With transition-state theory on optB88-vdW//r2SCAN+rVV10 (no better than guessing on published processes), we obtain for the initial uptake of MoCl5 after the inhibitor 1,3-dimethylimidazol-2-ylidene (100 Pa; a layer with a one-molecule gap in each cell wherever it stays) on bare TiN(100) against amorphous SiO2 terminated by 4.1 OH per nm² (precursor pressure of 10 Pa) (remark: r2SCAN+rVV10 missed its lab check on sticking probabilities; first steps on ideal surfaces, not a film's selectivity; one patch of a glass that a learned potential made; the slab has a lower form; this approach missed its lab check on selectivity; uptake on SiO2 may be too low; uptake on TiN(100) may be too high) a log₁₀(r(TiN(100))/r(SiO2)), T = 250 °C of 0.0, a log₁₀(r(TiN(100))/r(SiO2)), T = 400 °C of 0.4 and a log₁₀(r(TiN(100))/r(SiO2)), T = 550 °C of 1.0.